Computed values

Ba2SnTiO6 (P4/mmm), +3% uniaxial strain along [100], other dimensions held / rigid-ion Morse (force field) / E(ε) − E(0) 8.403 meV/atom / uniaxial stress σ (positive in tension) 6.348 GPa
TiRuIrAl (P4mm), -1% uniaxial strain along [110] / DFT-PBE / E(ε) − E(0) 1.357 meV/atom / uniaxial stress σ (positive in tension) -3.108 GPa
Ni3Sn2Bi2 (Cm), -1% biaxial strain in the (010) plane / DFT (LDA) / E(ε) − E(0) 1.675 meV/atom / average of the two in-plane principal stresses (tension taken as positive) -1.590 GPa
LaY3O6 (R3, no. 146), -1% (0001) biaxial strain / DFT-PBEsol / E(ε) − E(0) 2.847 meV/atom / average of the two in-plane principal stresses (tension taken as positive) -2.908 GPa
Mo2S3Te (P3m1, no. 156), uniaxial strain ∥ [0001]: +1.5% / DFT (LDA) / E(ε) − E(0) 0.581 meV/atom / uniaxial stress σ (positive in tension) 0.750 GPa
CdZnSSe (P3m1, no. 156), biaxially strained by -2.25% in the (0001) plane, cell otherwise fixed / PBEsol+D3(BJ)+U / E(ε) − E(0) 11.12 meV/atom / average of the two in-plane principal stresses (tension taken as positive) -3.418 GPa
rutile SnO2, applied [100]–[001] shear of +3.6% / PET-MAD-S 1.6 (machine-learned potential) / E(ε) − E(0) 4.773 meV/atom / shear stress τ 3.519 GPa
B1 LiCl, -1% (001) biaxial strain / PBE+D4 / E(ε) − E(0) 0.730 meV/atom / average of the two in-plane principal stresses (tension taken as positive) -0.732 GPa